| Compound | Case | Functional | Remark | Result |
|---|---|---|---|---|
| second intermediate in the aqueous cleavage of the Si-O bond of Si(OH)2-O in the ring Si(OH)2O(SiH2O)3 (a cluster model of SiO2) by H3PO4 | 3 further explicit waters, etchant at 1 mol/L, associative path; at this point: adduct | B3LYP-D4/C-PCM | - | interatomic distance r(Si-O) for the bond to the departing group 2.022 Å |
| amorphous Al2O3 with 7.2 OH per nm² | reaction O-H* + MoF6 → O-MoF5* + HF at a full inhibitor layer of ethanol (bound by EtOH + OH* → C2H5O* + H2O; 5.4 per nm²), less one molecule per cell,, 1.11 nm² cell, gas at 10 Pa | transition-state theory on optB88-vdW//r2SCAN+rVV10 | not checked against measurements; one patch of a glass that a learned potential made; the slab has a lower form; with estimated vibrations | log10 of the net turnover frequency in s⁻¹ at 250 °C, neglecting competing reactions -5.7; log10 of the net turnover frequency in s⁻¹ at 400 °C, neglecting competing reactions -4.7; log10 of the net turnover frequency in s⁻¹ at 550 °C, neglecting competing reactions -4.1 |